{"compound": "BeK2Rb2As2", "space_group": "R-3m", "system": "(11-20) face, thickness t = 8.5 Å", "method": "HSE06", "surface energy [J/m²]": 0.3}
{"compound": "YPd2Sn", "space_group": "Fm-3m", "system": "(110) surface, 9.5 Å film", "method": "r²SCAN", "density of states within about 0.2 eV of the Fermi level [states/eV per atom]": 0.595}
{"compound": "Mo6Ta2Ti", "space_group": "P-31m", "system": "substitutional Cr on the Mo site (Cr(Mo)), 1 in every 18 substituted", "method": "HSE06", "substitution energy [eV]": 1.6}
{"compound": "GaIn6As3Sb4", "space_group": "Cm", "method": "r²SCAN", "lattice constant a [Å]": 19.40, "lattice constant b [Å]": 4.463, "lattice constant c [Å]": 10.89, "density [g/cm³]": 5.574, "mean distance to the nearest neighbour [Å]": 2.675, "β of the conventional cell [°]": 111.8}
{"compound": "cubic NbBaO3", "experiment": "a = 4.093 Å (perovskite, second of two samples, powder diffraction)", "method": "r²SCAN", "lattice constant a [Å]": 4.099, "density [g/cm³]": 6.707, "mean distance to the nearest neighbour [Å]": 2.219, "mean distance from Nb to its 6 nearest neighbours [Å]": 2.050}
{"compound": "CoIn4", "space_group": "Pm-3m", "method": "GGA-PBEsol", "volume [Å³ per atom]": 24}
{"compound": "Al2HfSc4", "space_group": "R-3m", "system": "(10-11) face, thickness t = 4.1 Å", "method": "HSE06", "work function [eV]": 3.4}
{"compound": "Hf5Si3", "space_group": "P-31m", "system": "Mo substituting for Hf (8-fold site), 1 in 30", "method": "r²SCAN", "density of states within about 0.4 eV of the Fermi level [states/eV per atom]": 0.444}
{"compound": "ZnMg3Hg2Be6Te12", "space_group": "Cm", "method": "r²SCAN", "hole mass (harmonic mean over directions) [m_e]": 0.456, "energy of mixing from Be3HgZn2Te6 and Be3HgMg2Te6 in the P3m1 structure [meV/atom]": 2.536}
{"compound": "Al4Cu5Ni", "space_group": "Cm", "system": "neutral Al vacancy (V(Al)) (next to 2 Al, 8 Cu and 1 Ni), relative to the pure elements, supercell of 30 atoms", "method": "r²SCAN", "defect formation energy [eV]": 2.1}
{"compound": "NbZr2HfN4", "space_group": "P4/mmm", "method": "r2SCAN+D3(BJ)-ATM", "calculated band gap [eV]": 0.0}
{"compound": "Bi2Ge3O9", "space_group": "P63/m", "system": "substitutional Cd on the Bi site (Cd(Bi)), 1 in every 4 substituted", "method": "LDA", "remark": "doubtful: the moment doesn't fit the electron count, so bands are partly filled on this k-mesh", "net spin moment of the cell [μB]": 0.871, "largest spin moment on one atom [μB]": 0.142}
{"compound": "FeRhPdZn", "space_group": "F-43m", "system": "(110) surface, 8.4 Å film", "method": "HSE06", "calculated band gap [eV]": 0.0}
{"compound": "infinite-layer CuSrO2", "system": "substitutional Ir on the Sr site (Ir(Sr)), 1 in every 8 substituted", "method": "r2SCAN+D3(BJ)", "substitution energy [eV]": 7.8}
{"compound": "SnTiBa2O6", "space_group": "Pmm2", "system": "substitutional S on the O site (S(O)) (site 1 of 5), 1 in every 24 substituted", "method": "GGA-PBEsol", "substitution energy [eV]": 3.7}
{"compound": "AlCdZn2Pt4", "space_group": "Amm2", "method": "HSE06", "calculated band gap [eV]": 0.0}
{"compound": "ZnCaRb2F6", "space_group": "Fm-3m", "system": "substitutional Br on the F site (Br(F)), 1 in every 24 substituted", "method": "AM05", "remark": "doubtful: it includes the strain energy of another functional's geometry", "substitution energy [eV]": 3.4}
{"compound": "FeCoNi2", "space_group": "P-3m1", "system": "(11-20) surface, 4.9 Å film", "method": "HSE06", "net moment [μB per atom]": 1.8}
{"compound": "In3Al5Hg2Sb8Te2", "space_group": "Pm", "method": "PET-OMAD-S (machine-learned potential)", "bulk modulus [GPa]": 45}
{"compound": "Sr2GeAsSb", "space_group": "P-1", "method": "r2SCAN+D3(BJ)-ATM", "density of states within about 0.2 eV of the Fermi level [states/eV per atom]": 0.118}
{"compound": "BiAgBaS3", "space_group": "P21/m", "system": "(100) face, thickness t = 8.2 Å", "method": "HSE06", "calculated smallest direct gap [eV]": 0.888}
{"compound": "Ga3Pt2Mg4", "space_group": "C2/m", "method": "GGA-PBEsol", "volume [Å³ per atom]": 18}
{"compound": "ordered Cd0.75Hg0.25Te", "space_group": "Amm2", "experiment": "Cd0.75Hg0.25Te (alloy, F-43m): optical gap 1.15 eV (film, electrodeposited as x = 0.72, annealed at 300 C with Hg loss, optical absorption)", "method": "r²SCAN", "calculated widest gap near the Fermi level [eV]": 0.587, "calculated gap between filled and empty levels [eV]": 0.587}
{"compound": "Hf2Pt3S7Se3", "system": "neutral Se vacancy (site 1 of 3) in a sheet, 30-atom cell", "method": "HSE06", "remark": "doubtful", "electron affinity [eV]": 4.6}
{"compound": "TiHf5N6", "space_group": "P-6m2", "method": "r²SCAN", "lattice constant a [Å]": 3.114, "lattice constant c [Å]": 16.13}
{"compound": "Al2Ni3PdHf2", "space_group": "P3m1", "system": "(11-20) face, thickness t = 4.1 Å", "method": "r2SCAN+rVV10", "surface energy [J/m²]": 2.3}
{"compound": "BeMg3Ge4P8", "space_group": "C2", "method": "HSE06", "energy of formation [eV per atom]": -0.3}
{"compound": "Cd2Mg2Se3Te", "space_group": "R3m", "system": "substitutional Bi on the Te site (Bi(Te)), 1 in every 4 substituted", "method": "GGA-PBEsol", "remark": "doubtful: the moment doesn't fit the electron count, so bands are partly filled on this k-mesh", "net spin moment of the cell [μB]": 0.556, "largest spin moment on one atom [μB]": 0.147}
{"compound": "ordered BeS0.5Te0.5", "space_group": "I-42d", "system": "substitutional Cl on the S site (Cl(S)), 1 in every 8 substituted", "method": "SCAN", "calculated widest gap near the Fermi level [eV]": 2.353, "calculated gap between filled and empty levels [eV]": 0.000}
{"compound": "In3AuMg12", "space_group": "P4/mmm", "method": "mBEEF", "density of states within about 0.4 eV of the Fermi level [states/eV per atom]": 0.414}
{"compound": "TeAsCl", "space_group": "P63mc", "system": "ultrathin sheet, 2 monolayers", "method": "HSE06+BSE", "binding energy of the lowest direct exciton [eV]": 0.302, "energy of the lowest bright exciton [eV]": 0.882}
{"compound": "CrFe2Al", "space_group": "P4/mmm", "system": "(110) surface, 3.9 Å film", "method": "rev-vdW-DF2", "remark": "doubtful", "work function [eV]": 4.8}